Within HSE06, interstitial Fe (Feᵢ) in beta-gallium oxide (q = +3, 5 unpaired spins) (remark: rough, as a distortion around the defect is nearly unstable) is found to have a smallest eigenvalue of the on-site force-constant matrix of Fe of 17.1 eV/Å², an on-site IFC of Fe (intermediate axis) of 20.4 eV/Å² and an on-site spring constant k_max of iron in the direction of greatest stiffness of 25.2 eV/Å².
Interstitial Fe in alpha-Al2O3 (R-3c) (charge +3, 1 unpaired electron) was studied in HSE06, where its smallest eigenvalue of the on-site force-constant matrix of Fe equals 38.5 eV/Å², its on-site IFC of Fe (intermediate axis) equals 40.4 eV/Å² and its on-site spring constant k_max of iron in the direction of greatest stiffness equals 48.3 eV/Å².